Task: estimate the transition-state theory on r2SCAN+rVV10 (no better than guessing on published processes) result for the initial uptake of RuO4 with no inhibitor on bare Ru(0001) versus α-cristobalite SiO2(101) with 4.9 NH2 per nm² (precursor supplied at 10 Pa) (remark: this method missed its lab check on sticking probabilities; first steps on ideal surfaces, not a film's selectivity; the limits are for a further step that takes 1 s or no time; the slab has a lower form; this approach missed its lab check on selectivity; uptake on Ru(0001) may be too high).
Answer: lower limit of log10 of the uptake rate on Ru(0001) over that on aminated cristobalite (150 °C) 14.5, lower limit of log10 of the uptake rate on Ru(0001) over that on aminated cristobalite (250 °C) 12.4, lower limit of log10 of the uptake rate on Ru(0001) over that on aminated cristobalite (350 °C) 10.9, upper limit of log10 of the uptake rate on Ru(0001) over that on aminated cristobalite (150 °C) 21.9, upper limit of log10 of the uptake rate on Ru(0001) over that on aminated cristobalite (250 °C) 21.0 and upper limit of log10 of the uptake rate on Ru(0001) over that on aminated cristobalite (350 °C) 20.3